First-principles data

ωB97X-D3(BJ) run on gas-phase protonolysis CoCl2 + HN(CH3)2 → Co(N(CH3)2)Cl + HCl finished: r(Co–N) for the bond formed in the first product = 1.80 Å, BO_Mayer(Co–N) of the new bond in product 1 = 1.05, charge on Co in the first product from Hirshfeld population analysis = 0.43 e, distance between the newly bonded H and Cl atoms in the second product = 1.28 Å, Mayer bond order between the newly bonded H and Cl atoms in the second product = 0.99
ωB97X-D3(BJ) run on product complex of the gas-phase ligand exchange Co(Me-amd)2 + Al(CH3)3 → Co(Me-amd)(CH3) + Al(Me-amd)(CH3)2, quartet; Me-amd: N,N'-dimethylacetamidinate finished: distance between the Co and N atoms whose bond is broken in the reaction = 2.11 Å, Mayer bond order of the reaction's scissile Co–N bond = 0.69, distance between the Al and C atoms whose bond is broken in the reaction = 4.78 Å, Mayer bond order of the reaction's scissile Al–C bond = 0.00, Co–C distance (bond formed in the reaction) = 2.00 Å, Mayer bond order of the Co–C bond formed in the reaction = 1.04